Relaxed structures from a DFT study of these cases:
- the reaction In(OiPr)2* + F* + iPrOH(g) → In(OiPr)3* + HF(g) at a top In atom (originally bonded to 6 F) on InF3(01-12)
- the reaction In(OiPr)3* → In vacancy + In(OiPr)3(g) at a top In atom (originally bonded to 6 F) on InF3(01-12)
- the reaction In* + 3 F* → In vacancy + InF3(g) at a top In atom (originally bonded to 6 F) on InF3(01-12)
- the reaction In* + 3 F* + 3 iPrOH(g) → In vacancy + In(OiPr)3(g) + 3 HF(g) at a top In atom (originally bonded to 6 F) on InF3(01-12)
- the vacancy left by removing a top In atom (originally bonded to 6 F) and 3 F on InF3(01-12)
- the etch reaction InF3(s) + 3 iPrOH(g) → In(OiPr)3(g) + 3 HF(g) of bulk InF3 (R-3c)
- a top In atom (originally bonded to 6 F) carrying 2 OiPr (the surface has 2 F fewer) on InF3(01-12)
- a top In atom (originally bonded to 6 F) carrying 3 OiPr (the surface has 3 F fewer) on InF3(01-12)

They can include metastable forms and reference structures, such as a clean host or a free molecule. Learned potentials proposed many of the starting structures, and made any amorphous part.

A slab (C9F69H21In24O3), relaxed in r2SCAN+rVV10 with the first 24 atoms held:
126
Lattice="11.4597 0 0 5.7299 10.2496 0 0 0 30" pbc="T T F"
F 4.925 1.24 6.003
F 10.655 1.24 6.003
F 7.801 6.435 6
F 13.531 6.436 6
F 10.554 8.828 6.565
F 16.284 8.828 6.565
F 7.689 9.105 6.56
F 13.419 9.105 6.56
F 5.389 3.709 6.727
F 11.118 3.709 6.727
F 2.524 3.971 6.723
F 8.254 3.971 6.723
In 0.406 0.037 7.272
In 6.136 0.037 7.272
F 1.966 1.437 7.312
F 7.696 1.437 7.312
In 3.796 2.465 7.317
In 9.526 2.465 7.317
In 6.662 5.218 7.319
In 12.392 5.218 7.319
F 4.825 6.239 7.313
F 10.555 6.239 7.314
In 9 7.645 7.278
In 14.73 7.645 7.277
F 4.726 0.984 8.483
F 10.464 1.01 8.483
F 7.557 6.72 8.463
F 13.29 6.711 8.464
F 9.612 8.402 9.114
F 15.356 8.374 9.122
F 12.493 9.534 9.099
F 3.713 3.314 9.209
F 9.457 3.346 9.202
F 6.624 4.282 9.171
F 12.341 4.279 9.17
F 6.762 9.673 9.188
F 5.845 6.76 10.498
F 11.551 6.757 10.483
F 8.736 0.881 10.569
F 8.788 5.919 10.602
F 14.527 5.904 10.59
F 3.001 0.853 10.697
F 5.953 1.756 10.694
F 11.702 1.759 10.78
In 12.673 10.224 11.049
In 4.094 2.556 11.127
In 9.827 2.562 11.107
In 6.944 5.097 11.065
In 12.671 5.108 11.053
In 15.527 7.64 11.083
In 9.785 7.668 11.06
In 6.942 10.248 11.244
F 13.664 8.453 11.468
F 5.102 4.295 11.568
F 10.838 4.302 11.593
F 7.945 8.474 11.565
F 16.596 9.331 11.598
F 10.874 9.353 11.575
F 2.319 3.466 11.663
F 8.057 3.457 11.68
F 7.174 0.636 12.996
F 7.227 5.854 12.982
F 12.975 5.926 12.951
F 4.441 6.817 12.973
F 10.115 6.947 12.976
F 4.215 1.761 13.066
F 10.002 1.8 13.051
F 1.269 0.548 13.314
F 6.315 3.383 13.704
F 12.123 3.37 13.717
F 14.956 9.145 13.694
F 9.11 9.346 13.923
F 3.391 4.02 14.615
F 11.969 8.684 14.736
In 7.262 4.869 14.809
In 12.979 4.96 14.776
In 13.479 10.094 14.813
In 10.685 2.446 14.912
In 4.854 2.503 14.899
F 9.124 3.877 14.882
In 4.384 7.65 14.868
In 10.079 7.749 14.881
F 6.16 8.72 15.103
In 7.732 10.202 15.247
F 8.503 6.403 15.343
F 5.654 6.125 15.447
F 11.385 6.211 15.355
F 6.192 0.999 15.543
F 8.979 1.344 15.519
F 14.255 6.422 15.502
O 3.326 1.535 15.95
O 11.827 1.071 16.082
F 11.813 3.842 16.137
F 6.156 3.684 16.178
F 14.639 8.886 16.158
O 9.057 8.814 16.405
H 10.192 0.142 16.929
H 3.846 3.902 17.229
C 11.085 0.657 17.272
H 2.09 3.571 17.288
C 3.328 1.802 17.379
H 10.014 2.543 17.532
H 10.858 7.053 17.487
H 6.566 9.139 17.496
H 7.248 7.285 17.587
H 4.89 0.352 17.694
C 3.065 3.269 17.664
H 8.65 6.238 17.748
H 2.5 1.22 17.789
H 5.446 2.026 17.768
C 9.149 8.348 17.763
H 11.294 8.74 17.815
C 4.625 1.351 18.023
C 10.686 1.876 18.081
C 8.214 7.181 18.078
C 10.586 7.947 18.058
C 6.144 9.93 18.113
H 11.562 2.45 18.385
H 8.88 9.2 18.398
H 1.208 0.16 18.688
H 3.084 3.436 18.744
H 5.47 9.446 18.823
H 10.143 1.554 18.972
H 4.516 1.356 19.111
H 10.701 7.695 19.115
H 8.053 7.123 19.158

A slab (C9F69H21In24O3), relaxed in r2SCAN+rVV10 with the first 24 atoms held:
126
Lattice="11.4597 0 0 5.7299 10.2496 0 0 0 30" pbc="T T F"
F 4.925 1.24 6.003
F 10.655 1.24 6.003
F 7.801 6.435 6
F 13.531 6.436 6
F 10.554 8.828 6.565
F 16.284 8.828 6.565
F 7.689 9.105 6.56
F 13.419 9.105 6.56
F 5.389 3.709 6.727
F 11.118 3.709 6.727
F 2.524 3.971 6.723
F 8.254 3.971 6.723
In 0.406 0.037 7.272
In 6.136 0.037 7.272
F 1.966 1.437 7.312
F 7.696 1.437 7.312
In 3.796 2.465 7.317
In 9.526 2.465 7.317
In 6.662 5.218 7.319
In 12.392 5.218 7.319
F 4.825 6.239 7.313
F 10.555 6.239 7.314
In 9 7.645 7.278
In 14.73 7.645 7.277
F 4.727 0.985 8.485
F 10.468 1.014 8.484
F 7.556 6.72 8.462
F 13.287 6.712 8.464
F 9.607 8.392 9.123
F 15.357 8.375 9.121
F 12.493 9.521 9.089
F 3.708 3.318 9.206
F 9.453 3.342 9.206
F 6.624 4.284 9.173
F 12.345 4.273 9.166
F 6.761 9.682 9.194
F 5.85 6.771 10.497
F 11.549 6.765 10.493
F 8.737 0.887 10.562
F 8.782 5.931 10.61
F 14.53 5.906 10.579
F 2.991 0.863 10.688
F 5.955 1.764 10.683
F 11.699 1.766 10.801
In 12.673 5.111 11.042
In 12.671 10.226 11.028
In 4.093 2.559 11.119
In 9.822 2.566 11.118
In 6.94 5.103 11.066
In 15.527 7.642 11.082
In 9.784 7.672 11.079
In 1.211 0.007 11.257
F 13.659 8.452 11.449
F 5.095 4.301 11.557
F 10.831 4.316 11.57
F 7.951 8.492 11.595
F 16.596 9.336 11.594
F 10.871 9.366 11.566
F 2.321 3.475 11.674
F 8.053 3.465 11.686
F 12.987 5.933 12.936
F 7.186 0.623 12.972
F 4.22 1.746 13.044
F 7.233 5.845 12.988
F 4.458 6.791 12.957
F 10.095 6.978 13.008
F 9.977 1.815 13.071
F 1.269 0.559 13.339
F 6.295 3.387 13.684
F 12.052 3.39 13.706
F 14.964 9.11 13.654
F 9.138 9.366 13.97
F 3.34 3.925 14.641
In 7.248 4.847 14.807
In 12.974 4.954 14.75
F 11.916 8.714 14.788
In 13.491 10.059 14.776
In 10.68 2.427 14.943
In 4.859 2.471 14.883
In 4.395 7.633 14.85
In 10.05 7.754 14.935
F 9.09 3.824 14.979
F 6.171 8.713 15.041
F 11.383 6.212 15.33
In 7.724 10.187 15.273
F 8.477 6.384 15.351
F 6.289 1.053 15.49
F 9.067 1.214 15.539
F 5.668 6.126 15.457
F 14.296 6.362 15.471
O 3.45 1.396 15.978
O 11.835 1.079 16.115
F 11.878 3.835 16.138
F 14.57 8.801 16.104
F 6.125 3.682 16.169
O 8.972 8.78 16.498
H 9.925 6.267 17.168
C 3.533 1.597 17.414
H 2.15 3.256 17.394
H 3.863 3.736 17.353
C 11.543 0.987 17.544
H 7.745 7.413 17.452
H 5.95 9.065 17.483
H 15.765 9.705 17.525
H 9.579 1.911 17.551
H 5.178 0.221 17.655
H 5.667 1.927 17.664
C 8.658 7.983 17.665
H 2.81 0.91 17.849
C 3.145 3.02 17.768
H 10.925 3.05 17.863
C 9.799 7.018 17.948
C 16.775 9.85 17.9
C 4.893 1.223 17.974
C 10.556 2.039 18.023
H 1.028 1.187 18.058
H 10.735 7.573 18.068
H 7.67 9.6 18.741
H 3.152 3.149 18.854
H 9.612 6.478 18.879
C 8.442 8.851 18.892
H 16.767 9.73 18.986
H 4.841 1.247 19.066
H 10.409 1.904 19.097
H 9.369 9.35 19.178
H 8.121 8.22 19.724

A slab (C9F69H21In24O3), relaxed in r2SCAN+rVV10 with the first 24 atoms held:
126
Lattice="11.4597 0 0 5.7299 10.2496 0 0 0 30" pbc="T T F"
F 4.925 1.24 6.003
F 10.655 1.24 6.003
F 7.801 6.435 6
F 13.531 6.436 6
F 10.554 8.828 6.565
F 16.284 8.828 6.565
F 7.689 9.105 6.56
F 13.419 9.105 6.56
F 5.389 3.709 6.727
F 11.118 3.709 6.727
F 2.524 3.971 6.723
F 8.254 3.971 6.723
In 0.406 0.037 7.272
In 6.136 0.037 7.272
F 1.966 1.437 7.312
F 7.696 1.437 7.312
In 3.796 2.465 7.317
In 9.526 2.465 7.317
In 6.662 5.218 7.319
In 12.392 5.218 7.319
F 4.825 6.239 7.313
F 10.555 6.239 7.314
In 9 7.645 7.278
In 14.73 7.645 7.277
F 13.259 6.749 8.447
F 4.687 0.946 8.465
F 10.566 1.069 8.522
F 7.55 6.726 8.455
F 9.564 8.403 9.143
F 15.364 8.354 9.146
F 6.767 9.469 9.072
F 12.482 9.579 9.121
F 3.695 3.25 9.244
F 9.413 3.346 9.18
F 6.599 4.336 9.195
F 12.38 4.315 9.185
F 8.713 0.898 10.508
F 11.557 6.81 10.527
F 14.498 5.927 10.585
F 8.734 6 10.639
F 5.853 6.848 10.558
F 2.928 0.889 10.736
F 5.897 1.781 10.702
F 11.691 1.72 10.887
In 6.897 10.164 10.988
In 6.922 0.022 11.084
In 9.775 2.577 11.09
In 6.905 5.138 11.109
In 12.649 5.136 11.106
In 15.491 7.645 11.145
In 9.791 7.699 11.108
In 4.065 2.586 11.219
F 10.753 4.356 11.395
F 5.041 4.364 11.549
F 13.649 8.504 11.475
F 10.829 9.427 11.575
F 16.602 9.373 11.615
F 2.266 3.472 11.709
F 7.995 3.464 11.658
F 7.97 8.582 11.663
F 7.215 0.708 13.007
F 9.934 1.824 13.006
F 7.23 5.88 13.01
F 13.022 6.009 12.956
F 4.451 6.901 13.033
F 4.2 1.79 13.143
F 10.079 7.095 13.057
F 11.817 3.754 13.598
F 14.941 9.201 13.722
F 6.151 3.507 13.773
F 8.801 9.43 14.279
F 3.247 3.965 14.626
F 11.935 8.78 14.643
In 10.633 2.554 14.836
In 12.938 5.034 14.813
F 0.732 1.194 14.873
F 9.012 3.899 14.868
In 7.192 4.955 14.881
In 13.488 10.165 14.86
In 4.784 2.539 15.042
In 4.372 7.75 14.964
In 10.063 7.841 14.996
F 6.1 8.814 15.229
F 11.347 6.232 15.42
F 8.441 6.502 15.396
F 5.581 6.165 15.491
F 14.249 6.462 15.507
F 6.259 1.106 15.576
F 9.177 1.297 15.595
In 7.786 10.123 15.997
F 11.855 3.708 16.117
F 6.146 3.748 16.249
F 14.539 8.929 16.201
O 3.42 1.599 16.288
O 9.427 8.823 16.695
H 10.743 0.056 16.975
H 3.945 4.091 17.321
H 2.206 3.701 17.479
C 3.505 1.995 17.698
H 11.323 7.127 17.684
C 3.207 3.475 17.846
H 8.94 6.322 17.813
O 6.914 10.147 17.799
H 5.652 2.248 17.903
C 11.242 0.059 17.95
H 11.373 2.217 18.044
H 11.713 8.827 18
H 5.086 0.579 18.063
H 7.633 7.487 18.133
C 9.595 8.367 18.052
H 2.714 1.426 18.195
H 5.17 8.195 18.235
C 4.849 1.616 18.289
C 11.05 8.005 18.278
C 8.661 7.216 18.375
C 10.954 1.392 18.626
H 9.879 1.555 18.737
H 9.32 9.222 18.68
C 16.429 9.137 18.753
H 3.251 3.755 18.901
H 15.351 9.223 18.901
H 11.228 7.762 19.327
H 4.818 1.74 19.374
H 8.714 6.983 19.441
H 11.414 1.417 19.618
H 5.462 9.095 19.728

A slab (C9F69H21In24O3), relaxed in r2SCAN+rVV10 with the first 24 atoms held:
126
Lattice="11.4597 0 0 5.7299 10.2496 0 0 0 30" pbc="T T F"
F 4.925 1.24 6.003
F 10.655 1.24 6.003
F 7.801 6.435 6
F 13.531 6.436 6
F 10.554 8.828 6.565
F 16.284 8.828 6.565
F 7.689 9.105 6.56
F 13.419 9.105 6.56
F 5.389 3.709 6.727
F 11.118 3.709 6.727
F 2.524 3.971 6.723
F 8.254 3.971 6.723
In 0.406 0.037 7.272
In 6.136 0.037 7.272
F 1.966 1.437 7.312
F 7.696 1.437 7.312
In 3.796 2.465 7.317
In 9.526 2.465 7.317
In 6.662 5.218 7.319
In 12.392 5.218 7.319
F 4.825 6.239 7.313
F 10.555 6.239 7.314
In 9 7.645 7.278
In 14.73 7.645 7.277
F 4.725 0.983 8.483
F 10.464 1.011 8.483
F 7.556 6.721 8.462
F 13.29 6.711 8.465
F 9.611 8.401 9.115
F 15.359 8.371 9.122
F 12.493 9.532 9.097
F 3.712 3.313 9.209
F 9.459 3.349 9.201
F 6.625 4.283 9.172
F 12.342 4.279 9.17
F 6.762 9.674 9.188
F 5.848 6.763 10.501
F 11.55 6.758 10.486
F 8.736 0.884 10.565
F 8.789 5.921 10.602
F 14.53 5.903 10.588
F 2.999 0.853 10.702
F 5.952 1.756 10.692
F 11.706 1.761 10.778
In 12.674 10.224 11.045
In 4.094 2.556 11.125
In 9.829 2.564 11.105
In 6.945 5.098 11.066
In 12.673 5.11 11.052
In 15.528 7.639 11.084
In 9.784 7.669 11.063
In 1.209 0 11.245
F 13.662 8.451 11.459
F 5.103 4.296 11.566
F 10.839 4.303 11.593
F 7.944 8.476 11.567
F 16.592 9.334 11.598
F 10.874 9.355 11.574
F 2.32 3.469 11.664
F 8.057 3.457 11.679
F 7.175 0.632 12.991
F 10.011 1.804 13.045
F 7.235 5.851 12.984
F 12.983 5.927 12.951
F 4.45 6.816 12.973
F 10.11 6.951 12.98
F 4.209 1.766 13.066
F 1.251 0.536 13.323
F 6.308 3.383 13.703
F 12.126 3.372 13.718
F 14.947 9.128 13.687
F 9.098 9.343 13.929
F 3.382 4.009 14.646
F 11.951 8.693 14.747
In 7.262 4.861 14.809
In 12.976 4.964 14.778
In 13.476 10.085 14.809
In 10.69 2.448 14.91
In 4.852 2.499 14.901
F 9.12 3.866 14.888
In 4.378 7.644 14.872
In 10.067 7.75 14.888
F 6.135 8.732 15.161
F 11.384 6.218 15.349
In 7.719 10.199 15.255
F 5.656 6.121 15.434
F 8.508 6.385 15.353
F 6.209 1.011 15.536
F 8.992 1.324 15.495
F 14.253 6.421 15.507
O 3.349 1.496 15.949
O 11.835 1.099 16.104
F 11.816 3.853 16.139
F 6.151 3.683 16.18
F 14.63 8.882 16.157
O 9.026 8.802 16.411
H 10.217 0.118 16.93
C 11.069 0.694 17.283
H 2.074 3.459 17.318
H 3.819 3.84 17.287
C 3.358 1.725 17.385
H 9.892 2.534 17.438
H 10.701 6.932 17.487
H 7.119 7.343 17.469
H 6.661 9.278 17.639
H 4.945 0.296 17.669
C 3.052 3.177 17.702
H 2.553 1.108 17.786
H 5.476 1.98 17.761
H 8.443 6.224 17.752
C 9.056 8.307 17.761
H 11.214 8.583 17.894
C 4.668 1.288 18.012
C 10.58 1.922 18.029
C 8.039 7.197 18.033
C 10.459 7.818 18.083
C 6.144 10.053 18.201
H 11.417 2.549 18.339
H 8.828 9.164 18.405
H 1.133 0.361 18.805
H 3.055 3.323 18.785
H 10.024 1.605 18.914
H 5.464 9.541 18.885
H 4.564 1.277 19.1
H 7.797 7.172 19.098
H 10.526 7.522 19.132
